DFT results

## ordered Ga₀.₅Al₀.₅P (P4̄m2), +2% (001) biaxial strain
SevenNet-0 (machine-learned potential) results
volume: 21 Å³ per atom